Simulation summary

Al₂NP (R3m, no. 160), +1% (112̄0) biaxial strain
functional: PBEsol
lattice strain perpendicular to the (112̄0) planes: -0.648 %

InAlO₃ (R32, no. 155), +0.8% (112̄0) biaxial strain
functional: PBEsol
lattice strain perpendicular to the (112̄0) planes: -0.658 %

InGa2Al2N5 (R3m), -2.4% biaxial strain in the (11-20) plane
functional: r2SCAN
lattice strain perpendicular to the (112̄0) planes: 1.593 %

Mg₃Zn₅S₇Se (P3m1, no. 156), +1% (112̄0) biaxial strain
functional: PBEsol
lattice strain perpendicular to the (112̄0) planes: -0.879 %

In₂AlP₃ (P3m1, no. 156), +1% (112̄0) biaxial strain
functional: PBE
lattice strain perpendicular to the (112̄0) planes: -0.620 %

MgCd2ZnO4 (P3m1), -0.5% biaxial strain in the (11-20) plane
functional: PBE
lattice strain perpendicular to the (112̄0) planes: 0.601 %

TaWN₂ (P3m1, no. 156), +3% (112̄0) biaxial strain
functional: PBE
lattice strain perpendicular to the (112̄0) planes: -3.937 %

Mn2SeTe (P-6m2), -0.5% biaxial strain in the (11-20) plane
functional: PBE
lattice strain perpendicular to the (112̄0) planes: 0.426 %

Ga₅AlSb₆ (P3m1, no. 156), -0.75% (112̄0) biaxial strain
functional: r2SCAN
lattice strain perpendicular to the (112̄0) planes: 0.430 %

wurtzite InN (P6₃mc, no. 186), -0.75% (112̄0) biaxial strain
functional: PBEsol
lattice strain perpendicular to the (112̄0) planes: 0.706 %

Sn₃C₂Ge (P6₃mc, no. 186), -1.5% (112̄0) biaxial strain
functional: PBEsol
lattice strain perpendicular to the (112̄0) planes: 1.072 %

alpha-Cs3Sb2Cl9 (P321), -1.5% biaxial strain in the (11-20) plane
functional: PBE
lattice strain perpendicular to the (112̄0) planes: 1.464 %

Cd₄Hg₂SSe₅ (P3m1, no. 156), +1.6% (112̄0) biaxial strain
functional: PBE
lattice strain perpendicular to the (112̄0) planes: -1.650 %

TaNbC (P3̄m1, no. 164), +0.75% (112̄0) biaxial strain
functional: PBE
lattice strain perpendicular to the (112̄0) planes: -0.479 %

In₂PSb (P3m1, no. 156), +1% (112̄0) biaxial strain
functional: PBEsol
lattice strain perpendicular to the (112̄0) planes: -0.778 %

W₂MoO₉ (P3̄m1, no. 164), +1.2% (112̄0) biaxial strain
functional: PBEsol
lattice strain perpendicular to the (112̄0) planes: -0.954 %